Calculated properties

crystal	space group	system	theory	remark	isotropic ¹⁷O hyperfine coupling a [MHz]	axial ¹⁷O hyperfine coupling b (A∥ = a + 2b) [MHz]
o-hafnium oxide	Pca21, No. 29	Lu dopant on a Hf site, charge +1, spin 1, about C1 symmetry, nucleus: O with 2 Hf at 2.02 to 2.13 Å and 1 Lu at 2.39 Å, 2.96 Å from the atom with the most spin	r2SCAN on HSE06 geometries	a lower, rearranged state exists; the electron may be partly the host's own; in a test radical the isotropic part was over 25% off the all-electron value	-28.7	-30.2
alpha-alumina	R-3c, No. 167	complex of a Zr dopant on an Al site and H at an interstitial site, charge -1, spin 1/2, about C1 symmetry, nucleus: O with 3 Al at 1.82 to 1.92 Å and 1 Zr at 2.07 Å, 2.07 Å from the atom with the most spin	r2SCAN on HSE06 geometries	in a test radical the isotropic part was over 25% off the all-electron value	-3.37	-4.77